DFT results

## amorphous HfO2 with a surface OH density of 6.7 nm⁻², surface Hf atom (bonded to 6 O, and to I of the adsorbate; 3.1 Å below the adsorbate-free surface's top heavy atom) beside intact adsorbed SiI4, coverage 0.84 per nm²
PBEsol ΔSCF on r2SCAN+rVV10 geometries results
remark: its lab check passed, but had no case like this; one small patch, and a learned potential made the glass; at best metastable, as a reacted form is lower; less sure for a transition metal in a compound
Hf 4f7/2 BE shift from the substrate signal: 0.35 eV